DFT results

gallium monophosphide (GaP), interstitial Zn atom (Zn(i)); DD-RSH-CAM (remark: the guest may have taken a host atom's site); r_min(Zn–P), charge state q = 0: 2.24 angstrom